DFT results

Task: estimate the r2SCAN with HSE06 band edges result for a native Cr interstitial in AgBiCr$_2$O$_8$ (I-4) (in equilibrium with the phases into which the crystal would decompose) (remark: further charges may be stable; By its imaginary polar vibration the perfect crystal would distort at 0 K, and these numbers are for the undistorted form).
Answer: defect formation energy at the valence band maximum (q = 0) 2.48 eV

Q: What does r2SCAN with HSE06 band edges give for a Mg-for-In substitution in InO$_6$Sr$_2$Ta (I4/m) (remark: further charges may be stable; The perfect crystal gains by a distortion that a defect or a carrier set off in another calculation, so it is probably unstable at 0 K, and these numbers are for the undistorted form)?
A: The unpaired electron count at charge +1 is 0.00, the unpaired electron count at charge 0 is 1 and the unpaired electron count at charge -1 is 0.00.

Task: estimate the r2SCAN with HSE06 band edges result for the v_Se defect in Ga1 P1 S3 Se1 (P1, #1).
Answer: ZPL (h⁺ capture at q = -1) 2.04 eV, Franck–Condon shift for hole capture at charge -1 0.73 eV, average phonon energy for hole capture in charge state -1 27 meV, lower limit of the Huang-Rhys parameter for hole capture at q = -1 27.6, classical barrier ΔE$_b$ for non-radiative hole capture in the -1 charge state 0.58 eV and luminescence band maximum for radiative capture of a hole by the defect with charge -1 1.31 eV

Q: What does r2SCAN+rVV10 with HSE06 band edges give for a Se-for-As substitution in As$_2$BaGa$_2$ (P2$_1$/c) (site 4e at 0.29 0.11 0.97, in the growth that favours it most) (remark: further charges may be stable)?
A: The midgap formation energy is 1.32 eV.

Task: estimate the r²SCAN result for a dilute Pt solute in HfNi$_2$Sb (P6$_3$/mmc) (remark: it replaces Ni; with a chemical potential of -0.07 eV for the replaced atom).
Answer: impurity solution energy relative to its pure element -0.50 eV

Task: estimate the r²SCAN result for a neutral Ga vacancy defect in B2 GaNi (Ga-rich) (remark: ends as Ni on Ga's site beside a vacancy of Ni).
Answer: formation energy 0.63 eV

Q: What does r²SCAN give for a neutral Si vacancy defect in AuSi$_3$Sr (I4mm) (site 4b at 0 0.5 0.24, Si-rich)?
A: The E$_f$ (unrelaxed) is 0.63 eV.

Q: What does HSE06 give for a defect pair of a C-for-O substitution and a Hf-for-In substitution in bixbyite indium oxide (Ia-3) (remark: the host may rearrange around C_O–Hf_In(+5); C_O–Hf_In(+5) may not be converged; C_O–Hf_In(+2) has rearranged away from the named sites)?
A: The transition level ε(+5/+2) measured from the VBM is 1.96 eV and the transition level ε(+5/+2) measured down from the CBM is 0.65 eV.

Q: What does r²SCAN give for a N$_2$NbTi(110) slab (P4/mmm) (terminated by N2NbTi over N2NbTi)?
A: The work function is 2.91 eV.

Task: estimate the r²SCAN result for a defect pair of a Ga-on-Zn antisite and a Ga-on-Zn antisite in InGaZnO$_4$ (IGZO) (P2/m) (an ordered alloy).
Answer: pairing energy ((Ga$_{\mathrm{Zn}}$-Ga$_{\mathrm{Zn}}$)$^{+2}$ formed from Ga$_{\mathrm{Zn}}^{+1}$ + Ga$_{\mathrm{Zn}}^{+1}$, energy released on pairing) -0.40 eV

Q: What does HSE06 give for an O-for-P substitution in orthorhombic silicon phosphide (Cmc2$_1$) (site 4a at 0 0.11 0.35)?
A: The transition level ε(+1/0) measured from the VBM is 0.79 eV, the transition level ε(+1/0) measured down from the CBM is 1.08 eV, the transition level ε(0/-1) measured from the VBM is 0.84 eV and the transition level ε(0/-1) measured down from the CBM is 1.04 eV.

Q: What does r²SCAN give for a random alloy of Cr$_{0.25}$Zn$_{0.75}$Pt$_3$ (Pm-3m)?
A: The mean Cr–Pt NN distance is 2.75 angstrom and the mean Zn–Pt NN distance is 2.76 angstrom.

Q: What does r²SCAN give for an AlH$_2$Na$_3$O$_9$P$_2$(100) slab (C2/m) (terminated by a half layer of Na over 2 O)?
A: The Δz of surface Na (positive away from the slab center) is -0.12 angstrom.

Task: estimate the r2SCAN with HSE06 band edges result for O vacancy in V2O5 (Cc) (site 4a at 0.52 0.16 0.02) (remark: further charges may be stable).
Answer: unpaired electron count at charge +2 0.00 and unpaired electron count at charge +1 1

Q: What does r²SCAN give for the (01-12) surface of BaSiF6 (R-3m) (ending in half a plane of F over 2 F and BaSi, from the bulk band edges)?
A: The IP is 9.14 eV.

Q: What does r²SCAN give for an Ag$_2$AlGaY$_4$(0001) slab (R-3m) (terminated by a half layer of Ag over Y)?
A: The surface energy γ̄ (mean of top and bottom surfaces) is 1.18 J/m² and the mean direction-averaged surface stress (tensile positive) is 1.5 N/m.

Q: What does r²SCAN give for the (10-10) surface of Hf9Mo4Si (P63/mmc) (ending in 2 Hf over 2 Hf and, on the other side, ending in 2 Hf over Si)?
A: The surface energy γ̄ (mean of top and bottom surfaces) is 2.18 J/m² and the mean direction-averaged surface stress (tensile positive) is 1.4 N/m.

Task: estimate the r²SCAN result for a rocksalt yttrium phosphide(111) slab (Fm-3m) (terminated by a half layer of Y over P).
Answer: mean in-plane tensile surface stress -1.1 N/m

Task: estimate the r²SCAN result for a self-trapped hole in clinocervantite (antimony tetroxide).
Answer: trapping energy 0.31 eV, trap level above the valence band edge 0.99 eV, lattice deformation energy 0.68 eV and hopping barrier 0.05 eV

Task: estimate the r2SCAN with HSE06 band edges result for a Sm-for-Na substitution in F$_8$Na$_2$U (I4/mmm) (in the growth that favours it most) (remark: further charges may be stable).
Answer: defect formation energy at the valence band maximum (q = +2) -4.19 eV, defect formation energy at the valence band maximum (q = +1) -1.23 eV and defect formation energy at the valence band maximum (q = 0) 2.18 eV

Task: estimate the HSE06 result for a rocksalt scandium nitride(210) slab (Fm-3m) (terminated by ScN over ScN, from the bulk band edges).
Answer: EA 3.11 eV

Q: What does r2SCAN with HSE06 band edges give for a native Sr interstitial in beta-strontium cyanamide (remark: further charges may be stable)?
A: The unpaired electron count at charge +2 is 0.00, the unpaired electron count at charge +1 is 1 and the unpaired electron count at charge 0 is 0.00.

Task: estimate the r²SCAN result for YSc3O6 (P21/m).
Answer: formation energy -3.82 eV per atom

Task: estimate the r2SCAN with HSE06 band edges result for a Ge-for-P substitution in PdP$_2$ (palladium diphosphide) (C2/c) (in the growth that favours it most).
Answer: midgap formation energy 0.75 eV